DFT results

MACE-MPA-0 (machine-learned potential) gives Ge₆Si (C2/m) a cell volume per atom of 22.8 Å³/atom.
DFT (PBE) predicts that the (100) face of CuAl₆ (C2/m) (11.2 Å film) (remark: doubtful: it includes the strain energy of another functional's geometry) has a surface energy γ of 0.95 J m⁻².
When bulk HgTe (F-43m) is measured, the band gap is 0.0 eV (300 K). MS2 predicts that the (110) face of HgTe (F4̄3m) (6.9 Å film) has a calculated bandgap of 0.81 eV.
PET-OMat-S (machine-learned potential) predicts that In replacing Si (site 1 of 5) in GeSi₅C₅Sn (P3m1) (1 in 15) has a substitutional energy of 1.58 eV.
r2SCAN+D3(BJ) predicts that SnSTe (P3m1) has a DOS within ~0.2 eV of EF of 0.251 states/eV per atom.
DFT (PBE) predicts that a neutral Ge vacancy (10-fold site) in MoGeSi (Pmn2₁) (24-atom cell) has a DOS within ~0.4 eV of EF of 0.396 states/eV per atom.
DFT (PBE) gives the (110) face of SiSe₂ (I4̄2d) (10.0 Å film) an electron affinity (EA) of 4.22 eV.
SevenNet-l3i5 (machine-learned potential) gives Li4Mg2AuGa (R3m) (remark: without LO-TO splitting) a maximum zone-center phonon frequency (no LO-TO splitting) of 330 cm^-1.